According to r²SCAN, a Ga atom (bonded to 5 O; 2.85 Å from the defect) at an O vacancy holding two H (charge +2; as one H on metal and a hydroxyl; the missing O was bonded to 2 Ga and 1 Zn; nearest metals Ga at 1.8 Å, Zn at 1.9 Å, Ga at 2.8 Å, Ga at 3.2 Å and In at 3.5 Å) in non-crystalline In–Ga–Zn oxide with [In]:[Ga]:[Zn] = 10:1:1 (remark: not checked against measurements; a learned potential made the glass; without the cell's charged background, about 0.2 eV higher per unit of positive charge; with the core hole its sign may differ) has an initial-state gallium 1s core-electron binding energy minus its mean value in the film without defects of 0.09 eV and a Ga 1s BE shift (initial state only, same atom, defective minus pristine) of -0.06 eV.
According to r²SCAN, a Ga atom (bonded to 5 O; to 4 O without the defect; 3.75 Å from the defect) at an O vacancy (charge +2; the missing O was bonded to 2 Ga and 1 Zn; nearest metals Ga at 1.9 Å, Ga at 2.0 Å, Zn at 2.0 Å, Zn at 3.2 Å and Ga at 3.3 Å) in amorphous oxide of Ga and Zn in the atomic ratio 2:1 (remark: not checked against measurements; a learned potential made the glass; includes a lasting rearrangement of the glass; without the cell's charged background, about 0.2 eV higher per unit of positive charge; with the core hole its sign may differ) has an initial-state gallium 1s core-electron binding energy minus its mean value in the film without defects of 0.08 eV and a Ga 1s BE shift (initial state only, same atom, defective minus pristine) of -0.18 eV.
At the r²SCAN level, a Ga atom (bonded to 4 O; 4.00 Å from the defect) at an O vacancy with one H 2.4 Å away (charge -1; as H on metal; the missing O was bonded to 1 Ga and 2 Zn; the metals nearest to the vacant site are Ga at 1.4 Å, Zn at 1.6 Å, Zn at 1.7 Å, Ga at 3.3 Å and Ga at 3.4 Å) in amorphous oxide of Ga and Zn in the atomic ratio 1:1 (remark: not checked against measurements; a learned potential made the glass; metals trap two of the electrons; without the cell's charged background, about 0.2 eV higher per unit of positive charge; with the core hole its sign may differ) shows an initial-state gallium 1s core-electron binding energy minus its mean value in the film without defects of -0.03 eV and a Ga 1s BE shift (initial state only, same atom, defective minus pristine) of -0.05 eV.
According to r²SCAN, a Ga atom (bonded to 5 O; 2.69 Å from the defect) at interstitial H (charge +1; as a hydroxyl; nearest metals Ga at 2.5 Å, Ga at 2.7 Å, Ga at 2.7 Å, In at 2.7 Å and Ga at 3.3 Å) in amorphous oxide of In and Ga in the atomic ratio 1:2 (remark: not checked against measurements; a learned potential made the glass; without the cell's charged background, about 0.2 eV higher per unit of positive charge; with the core hole its sign may differ) has an initial-state gallium 1s core-electron binding energy minus its mean value in the film without defects of -0.05 eV and a Ga 1s BE shift (initial state only, same atom, defective minus pristine) of 0.18 eV.
According to r²SCAN, a Ga atom (with a share of the trapped electrons; neighbours O at 1.89, 1.95, 2.01 and 2.06 Å; nearest metal Ga at 2.48 Å; 1.63 Å from the defect) at an O vacancy with one H 2.9 Å away (charge -1; as H on metal; the missing O was bonded to 3 Ga; the metals nearest to the vacant site are Ga at 1.6 Å, Ga at 1.6 Å, Ga at 2.1 Å, Ga at 3.4 Å and Ga at 3.4 Å) in amorphous oxide of Ga and Zn in the atomic ratio 5:1 (remark: not checked against measurements; a learned potential made the glass; metals trap two of the electrons; without the cell's charged background, about 0.2 eV higher per unit of positive charge; with the core hole its sign may differ) has an initial-state gallium 1s core-electron binding energy minus its mean value in the film without defects of -0.26 eV and a Ga 1s BE shift (initial state only, same atom, defective minus pristine) of 0.01 eV.
According to r²SCAN, a Ga atom (bonded to 4 O; 2.71 Å from the defect) at an O vacancy holding one H (charge -1; as H on metal; the missing O was bonded to 3 In and 1 Ga; nearest metals In at 1.6 Å, Ga at 1.7 Å, In at 2.4 Å, In at 2.4 Å and Ga at 3.6 Å) in amorphous oxide of In and Ga in the atomic ratio 1:1 (remark: not checked against measurements; a learned potential made the glass; metals trap two of the electrons, and in HSE06 such forms are almost never as stable as charge +1; without the cell's charged background, about 0.2 eV higher per unit of positive charge; with the core hole its sign may differ) has an initial-state gallium 1s core-electron binding energy minus its mean value in the film without defects of 0.71 eV and a Ga 1s BE shift (initial state only, same atom, defective minus pristine) of 0.24 eV.
At the r²SCAN level, a Ga atom (bonded to 5 O; to 4 O without the defect; 2.62 Å from the defect) at interstitial H (charge -1; as a hydroxyl; nearest metals Ga at 2.6 Å, Ga at 2.6 Å, Ga at 2.7 Å, Ga at 2.8 Å and Ga at 3.0 Å) in amorphous oxide of In and Ga in the atomic ratio 1:5 (remark: not checked against measurements; a learned potential made the glass; metals trap two of the electrons, and in HSE06 such forms are almost never as stable as charge +1; includes a lasting rearrangement of the glass; without the cell's charged background, about 0.2 eV higher per unit of positive charge; with the core hole its sign may differ) shows an initial-state gallium 1s core-electron binding energy minus its mean value in the film without defects of 0.04 eV and a Ga 1s BE shift (initial state only, same atom, defective minus pristine) of 0.08 eV.
According to r²SCAN, a Ga atom (neighbours O at 1.88, 1.89, 2.02 and 2.06 Å; H at 1.66 Å; nearest metal Zn at 3.04 Å; 1.66 Å from the defect) at interstitial H (charge -1; as H on metal; nearest metals Ga at 1.7 Å, Ga at 1.8 Å, Ga at 2.6 Å, Zn at 2.7 Å and In at 3.1 Å) in amorphous In-Ga-Zn oxide (In:Ga:Zn = 1:4:1) (remark: not checked against measurements; a learned potential made the glass; usually not the lowest form at this charge; without the cell's charged background, about 0.2 eV higher per unit of positive charge; with the core hole its sign may differ) has an initial-state gallium 1s core-electron binding energy minus its mean value in the film without defects of 0.22 eV and a Ga 1s BE shift (initial state only, same atom, defective minus pristine) of 0.06 eV.
At the r²SCAN level, a Ga atom (neighbours O at 1.80, 1.83, 1.84 and 1.99 Å; nearest metal In at 2.89 Å; 2.34 Å from the defect) at an O vacancy (charge +2; the missing O was bonded to 2 In and 1 Ga; nearest metals Ga at 2.3 Å, In at 2.5 Å, In at 2.6 Å, Zn at 2.9 Å and In at 3.1 Å) in non-crystalline In–Ga–Zn oxide with [In]:[Ga]:[Zn] = 3:2:1 (remark: not checked against measurements; a learned potential made the glass; without the cell's charged background, about 0.2 eV higher per unit of positive charge; with the core hole its sign may differ) shows an initial-state gallium 1s core-electron binding energy minus its mean value in the film without defects of 0.09 eV and a Ga 1s BE shift (initial state only, same atom, defective minus pristine) of 0.55 eV.
At the r²SCAN level, a Ga atom (bonded to 4 O; 3.54 Å from the defect) at interstitial H (charge -1; as a hydroxyl; nearest metals Ga at 2.4 Å, Ga at 2.6 Å, Ga at 2.6 Å, Zn at 2.7 Å and Zn at 2.8 Å) in non-crystalline In–Ga–Zn oxide with [In]:[Ga]:[Zn] = 1:1:4 (remark: not checked against measurements; a learned potential made the glass; it may ionize in a larger cell; metals trap two of the electrons, and in HSE06 such forms are almost never as stable as charge +1; includes a lasting rearrangement of the glass; without the cell's charged background, about 0.2 eV higher per unit of positive charge; with the core hole its sign may differ) shows an initial-state gallium 1s core-electron binding energy minus its mean value in the film without defects of -0.28 eV and a Ga 1s BE shift (initial state only, same atom, defective minus pristine) of -0.15 eV.
At the r²SCAN level, a Ga atom (with a share of the trapped electrons; neighbours O at 1.92, 1.93 and 1.94 Å; nearest metal Zn at 2.41 Å; 3.89 Å from the defect) at an O vacancy holding one H (charge -1; as H on metal; the missing O was bonded to 1 Ga and 3 Zn; nearest metals Ga at 1.8 Å, Zn at 2.0 Å, Zn at 2.0 Å, Zn at 2.6 Å and In at 3.3 Å) in non-crystalline In–Ga–Zn oxide with [In]:[Ga]:[Zn] = 1:3:6 (remark: not checked against measurements; a learned potential made the glass; it may ionize in a larger cell; metals trap two of the electrons, and in HSE06 such forms are almost never as stable as charge +1; without the cell's charged background, about 0.2 eV higher per unit of positive charge; with the core hole its sign may differ) shows an initial-state gallium 1s core-electron binding energy minus its mean value in the film without defects of -0.29 eV and a Ga 1s BE shift (initial state only, same atom, defective minus pristine) of -0.33 eV.
At the r²SCAN level, a Ga atom (bonded to 4 O; 3.17 Å from the defect) at interstitial H (charge -1; as H on metal; nearest metals Zn at 1.6 Å, Ga at 1.8 Å, Ga at 2.6 Å, Ga at 3.2 Å and In at 3.2 Å) in non-crystalline In–Ga–Zn oxide with [In]:[Ga]:[Zn] = 1:2:1 (remark: not checked against measurements; a learned potential made the glass; usually not the lowest form at this charge; includes a lasting rearrangement of the glass; without the cell's charged background, about 0.2 eV higher per unit of positive charge; with the core hole its sign may differ) shows an initial-state gallium 1s core-electron binding energy minus its mean value in the film without defects of -0.05 eV and a Ga 1s BE shift (initial state only, same atom, defective minus pristine) of 0.04 eV.
According to r²SCAN, a Ga atom (with a share of the trapped electrons; neighbours O at 1.96, 2.00, 2.03 and 2.22 Å; nearest metal Ga at 2.48 Å; 1.63 Å from the defect) at an O vacancy holding one H (charge -1; as H on metal; the missing O was bonded to 1 In, 2 Ga and 1 Zn; nearest metals Ga at 1.6 Å, Ga at 1.6 Å, Zn at 2.1 Å, In at 2.1 Å and In at 3.7 Å) in amorphous In-Ga-Zn oxide (In:Ga:Zn = 2:1:1) (remark: not checked against measurements; a learned potential made the glass; it may ionize in a larger cell; metals trap two of the electrons, and in HSE06 such forms are almost never as stable as charge +1; without the cell's charged background, about 0.2 eV higher per unit of positive charge; with the core hole its sign may differ) has an initial-state gallium 1s core-electron binding energy minus its mean value in the film without defects of 0.38 eV and a Ga 1s BE shift (initial state only, same atom, defective minus pristine) of 0.07 eV.
At the r²SCAN level, a Ga atom (bonded to 4 O; 3.30 Å from the defect) at an O vacancy holding two H (charge 0; as two H on metals; the missing O was bonded to 2 Ga and 1 Zn; nearest metals Zn at 1.7 Å, Ga at 2.3 Å, Ga at 2.3 Å, Zn at 3.4 Å and Ga at 3.4 Å) in amorphous oxide of Ga and Zn in the atomic ratio 1:2 (remark: not checked against measurements; a learned potential made the glass; with the core hole its sign may differ) shows an initial-state gallium 1s core-electron binding energy minus its mean value in the film without defects of 0.44 eV and a Ga 1s BE shift (initial state only, same atom, defective minus pristine) of 0.09 eV.
According to r²SCAN, a Ga atom (bonded to 4 O; 3.17 Å from the defect) at an O vacancy (charge +2; the missing O was bonded to 2 Ga and 1 Zn; nearest metals Ga at 2.0 Å, Zn at 2.1 Å, Zn at 2.7 Å, Ga at 3.2 Å and Ga at 3.2 Å) in non-crystalline In–Ga–Zn oxide with [In]:[Ga]:[Zn] = 2:3:1 (remark: not checked against measurements; a learned potential made the glass; includes a lasting rearrangement of the glass; without the cell's charged background, about 0.2 eV higher per unit of positive charge; with the core hole its sign may differ) has an initial-state gallium 1s core-electron binding energy minus its mean value in the film without defects of 0.53 eV and a Ga 1s BE shift (initial state only, same atom, defective minus pristine) of 0.26 eV.
According to r²SCAN, a Ga atom (bonded to 4 O; 3.89 Å from the defect) at an O vacancy (charge 0; the missing O was bonded to 1 In and 2 Zn; nearest metals Zn at 1.6 Å, Zn at 1.6 Å, In at 2.1 Å, Zn at 2.8 Å and In at 3.0 Å) in non-crystalline In–Ga–Zn oxide with [In]:[Ga]:[Zn] = 1:1:2 (remark: not checked against measurements; a learned potential made the glass; with the core hole its sign may differ) has an initial-state gallium 1s core-electron binding energy minus its mean value in the film without defects of -0.34 eV and a Ga 1s BE shift (initial state only, same atom, defective minus pristine) of -0.01 eV.
According to r²SCAN, a Ga atom (bonded to 4 O; 3.90 Å from the defect) at an O vacancy with one H 3.7 Å away (charge -1; as H on metal; the missing O was bonded to 1 In and 2 Zn; the metals nearest to the vacant site are In at 1.7 Å, Zn at 1.8 Å, Zn at 1.9 Å, Zn at 2.5 Å and Zn at 3.2 Å) in a-InGaZnO4 at a low density of 5.24 g/cm³ (remark: not checked against measurements; a learned potential made the glass; metals trap two of the electrons, and in HSE06 such forms are almost never as stable as charge +1; without the cell's charged background, about 0.2 eV higher per unit of positive charge; with the core hole its sign may differ) has an initial-state gallium 1s core-electron binding energy minus its mean value in the film without defects of -0.08 eV and a Ga 1s BE shift (initial state only, same atom, defective minus pristine) of -0.03 eV.
According to r²SCAN, a Ga atom (bonded to 4 O; 2.97 Å from the defect) at an O vacancy (charge 0; the missing O was bonded to 3 Ga; nearest metals Ga at 2.1 Å, Ga at 2.1 Å, Ga at 2.3 Å, Ga at 3.0 Å and Ga at 3.2 Å) in amorphous Ga2O3 (remark: not checked against measurements; a learned potential made the glass; with the core hole its sign may differ) has an initial-state gallium 1s core-electron binding energy minus its mean value in the film without defects of 0.27 eV and a Ga 1s BE shift (initial state only, same atom, defective minus pristine) of -0.21 eV.
According to r²SCAN, a Ga atom (bonded to 4 O; 3.91 Å from the defect) at interstitial H (charge +1; as a hydroxyl; nearest metals Zn at 2.2 Å, Zn at 2.4 Å, In at 2.6 Å, Zn at 2.6 Å and Ga at 2.9 Å) in non-crystalline In–Ga–Zn oxide with [In]:[Ga]:[Zn] = 1:3:2 (remark: not checked against measurements; a learned potential made the glass; without the cell's charged background, about 0.2 eV higher per unit of positive charge; with the core hole its sign may differ) has an initial-state gallium 1s core-electron binding energy minus its mean value in the film without defects of 0.27 eV and a Ga 1s BE shift (initial state only, same atom, defective minus pristine) of 0.05 eV.
At the r²SCAN level, a Ga atom (bonded to 5 O; 3.73 Å from the defect) at interstitial H (charge +1; as a hydroxyl; nearest metals In at 2.6 Å, In at 2.6 Å, In at 2.7 Å, In at 2.7 Å and In at 2.8 Å) in amorphous In-Ga-Zn oxide (In:Ga:Zn = 5:1:3) (remark: not checked against measurements; a learned potential made the glass; without the cell's charged background, about 0.2 eV higher per unit of positive charge; with the core hole its sign may differ) shows an initial-state gallium 1s core-electron binding energy minus its mean value in the film without defects of -0.30 eV and a Ga 1s BE shift (initial state only, same atom, defective minus pristine) of -0.04 eV.
According to r²SCAN, a Ga atom (bonded to 4 O; 2.38 Å from the defect) at interstitial H (charge -1; as H on metal; nearest metals In at 1.8 Å, In at 2.3 Å, Ga at 2.4 Å, Ga at 2.6 Å and Ga at 2.9 Å) in amorphous oxide of In and Ga in the atomic ratio 3:1 (remark: not checked against measurements; a learned potential made the glass; it may ionize in a larger cell; usually not the lowest form at this charge; without the cell's charged background, about 0.2 eV higher per unit of positive charge; with the core hole its sign may differ) has an initial-state gallium 1s core-electron binding energy minus its mean value in the film without defects of -0.42 eV and a Ga 1s BE shift (initial state only, same atom, defective minus pristine) of -0.01 eV.
At the r²SCAN level, a Ga atom (bonded to 4 O; 3.65 Å from the defect) at an O vacancy (charge +2; the missing O was bonded to 2 In and 1 Ga; nearest metals Ga at 2.0 Å, In at 2.4 Å, In at 2.4 Å, Zn at 3.1 Å and Ga at 3.3 Å) in amorphous In-Ga-Zn oxide (In:Ga:Zn = 2:1:2) (remark: not checked against measurements; a learned potential made the glass; without the cell's charged background, about 0.2 eV higher per unit of positive charge; with the core hole its sign may differ) shows an initial-state gallium 1s core-electron binding energy minus its mean value in the film without defects of -0.44 eV and a Ga 1s BE shift (initial state only, same atom, defective minus pristine) of 0.17 eV.